First-principles data

DFT-r2SCAN run on CaY3Mn4Si4 in P4mm finished: crystallographic density D_x = 4.51 g/cm^3, cohesive energy = 4.45 eV per atom, density of states at the Fermi level = 0.52 per eV per atom
r2SCAN+rVV10 run on stibioclaudetite (SbAsO3) finished: crystallographic density D_x = 5.12 g/cm^3, signed distance to the hull of all other phases (positive above) = -15 meV atom⁻¹, cohesive energy = 4.27 eV per atom
r2SCAN+rVV10 run on F1 Lu1 O2 Pb1 in Pnma finished: crystallographic density D_x = 8.92 g/cm^3, cohesive energy = 5.76 eV per atom
r2SCAN+rVV10 run on Al1 Bi2 Br1 O4 in P4/nbm finished: crystallographic density D_x = 7.68 g/cm^3, cohesive energy = 4.59 eV per atom
DFT-r2SCAN run on Co1 F4 Fe2 O2 in P42/mnm finished: crystallographic density D_x = 4.67 g/cm^3, signed distance to the hull of all other phases (positive above) = 38 meV atom⁻¹, cohesive energy = 4.70 eV per atom
DFT-r2SCAN run on Cd2 Pt1 Y1 in Cmcm finished: crystallographic density D_x = 9.75 g/cm^3, signed distance to the hull of all other phases (positive above) = 24 meV atom⁻¹, cohesive energy = 3.69 eV per atom, density of states at the Fermi level = 0.46 per eV per atom
DFT-PBE run on Ho1 Ir1 Os1 Ta1 in F-43m finished: crystallographic density D_x = 17.05 g/cm^3, signed distance to the hull of all other phases (positive above) = 228 meV atom⁻¹, density of states at the Fermi level = 0.84 per eV per atom
r2SCAN+U run on Fe1 In2 Li1 O5 in P3m1 finished: crystallographic density D_x = 5.98 g/cm^3, signed distance to the hull of all other phases (positive above) = 68 meV atom⁻¹
DFT-r2SCAN run on CoFeO(PO4) in Imma finished: crystallographic density D_x = 4.26 g/cm^3, signed distance to the hull of all other phases (positive above) = 36 meV atom⁻¹, cohesive energy = 5.26 eV per atom, density of states at the Fermi level = 0.31 per eV per atom
DFT-r2SCAN run on Co2 Fe2 Si1 in R-3m finished: crystallographic density D_x = 7.75 g/cm^3, signed distance to the hull of all other phases (positive above) = 62 meV atom⁻¹, cohesive energy = 4.98 eV per atom, density of states at the Fermi level = 0.45 per eV per atom
DFT-r2SCAN run on Na1 Nb1 O3 in Pm-3m finished: crystallographic density D_x = 4.42 g/cm^3, signed distance to the hull of all other phases (positive above) = 33 meV atom⁻¹, cohesive energy = 5.91 eV per atom [experimental value: Na1 Nb1 O3 (natroniobite): density 4.4 g/cm³ (natural mineral)]
DFT-r2SCAN run on K4 Na5 O9 Rh2 in P-1 finished: crystallographic density D_x = 3.42 g/cm^3, signed distance to the hull of all other phases (positive above) = 110 meV atom⁻¹, cohesive energy = 3.51 eV per atom
DFT-PBE run on Eu1 Ir2 Si2 in I4/mmm finished: crystallographic density D_x = 11.41 g/cm^3, signed distance to the hull of all other phases (positive above) = -119 meV atom⁻¹, cohesive energy = 6.12 eV per atom, density of states at the Fermi level = 0.59 per eV per atom
DFT-r2SCAN run on PtIrF8 in C2 finished: crystallographic density D_x = 7.03 g/cm^3, signed distance to the hull of all other phases (positive above) = 0 meV atom⁻¹, cohesive energy = 3.49 eV per atom
r2SCAN+U run on Fe5 Nb2 O12 in P1 finished: crystallographic density D_x = 5.15 g/cm^3
r2SCAN+rVV10 run on Ar1 Ca1 Cl2 in R-3m finished: crystallographic density D_x = 2.04 g/cm^3, signed distance to the hull of all other phases (positive above) = 32 meV atom⁻¹, cohesive energy = 3.31 eV per atom
r2SCAN+rVV10 run on Cu(OH)F in P212121 finished: crystallographic density D_x = 4.86 g/cm^3, signed distance to the hull of all other phases (positive above) = -17 meV atom⁻¹, cohesive energy = 3.89 eV per atom
DFT-r2SCAN run on Li1 Tl1 Y1 in P-62m finished: crystallographic density D_x = 6.92 g/cm^3, signed distance to the hull of all other phases (positive above) = -8 meV atom⁻¹, cohesive energy = 3.00 eV per atom, density of states at the Fermi level = 0.83 per eV per atom
r2SCAN+U+rVV10 run on Fe1 In1 O4 Zn1 in P3m1 finished: crystallographic density D_x = 6.06 g/cm^3, signed distance to the hull of all other phases (positive above) = 25 meV atom⁻¹
DFT-PBE run on Eu3 Ge2 in P4/mbm finished: crystallographic density D_x = 7.02 g/cm^3, signed distance to the hull of all other phases (positive above) = 51 meV atom⁻¹, cohesive energy = 3.28 eV per atom, density of states at the Fermi level = 1.41 per eV per atom
DFT-r2SCAN run on Li3Co2(PO4)(P2O7) in P1 finished: crystallographic density D_x = 2.97 g/cm^3, signed distance to the hull of all other phases (positive above) = 50 meV atom⁻¹, cohesive energy = 5.12 eV per atom
r2SCAN+U run on Mn1 O4 Ti1 in Pmn21 finished: crystallographic density D_x = 4.68 g/cm^3
DFT-PBE run on B2 Ir2 Nd1 in Fddd finished: crystallographic density D_x = 12.03 g/cm^3, density of states at the Fermi level = 0.44 per eV per atom
r2SCAN+U run on Ca3 Fe3 O8 in Cm finished: crystallographic density D_x = 4.22 g/cm^3, signed distance to the hull of all other phases (positive above) = 31 meV atom⁻¹
DFT-PBE run on CaMgAu in Pnma finished: crystallographic density D_x = 6.02 g/cm^3, cohesive energy = 2.82 eV per atom, density of states at the Fermi level = 0.51 per eV per atom
DFT-r2SCAN run on ThReSi3 in I4mm finished: crystallographic density D_x = 9.06 g/cm^3, cohesive energy = 5.97 eV per atom, density of states at the Fermi level = 0.47 per eV per atom
DFT-r2SCAN run on Ba1 O6 Pa2 in P4/mmm finished: crystallographic density D_x = 7.06 g/cm^3, signed distance to the hull of all other phases (positive above) = -11 meV atom⁻¹, cohesive energy = 7.25 eV per atom
DFT-r2SCAN run on B1 Cu2 S4 Y1 in I-42m finished: crystallographic density D_x = 4.49 g/cm^3, signed distance to the hull of all other phases (positive above) = 52 meV atom⁻¹, cohesive energy = 4.71 eV per atom
DFT-r2SCAN run on Fe1 Mn1 O6 Y2 in P21/c finished: crystallographic density D_x = 5.68 g/cm^3, signed distance to the hull of all other phases (positive above) = 6 meV atom⁻¹, cohesive energy = 6.23 eV per atom
r2SCAN+rVV10 run on Al3 P1 S3 in Pc finished: crystallographic density D_x = 2.32 g/cm^3, signed distance to the hull of all other phases (positive above) = 22 meV atom⁻¹, cohesive energy = 4.52 eV per atom
DFT-r2SCAN run on Be1 F2 in P6322 finished: crystallographic density D_x = 1.93 g/cm^3, cohesive energy = 5.34 eV per atom [experimental value: Be1 F2 (amorphous): density 1.986 g/cm³ (298 K); Be1 F2 (phase not stated): cohesive energy 5.187 eV per atom]
DFT-r2SCAN run on YbCuAl2 in R-3m finished: crystallographic density D_x = 6.80 g/cm^3, signed distance to the hull of all other phases (positive above) = 8 meV atom⁻¹, cohesive energy = 3.70 eV per atom, density of states at the Fermi level = 0.67 per eV per atom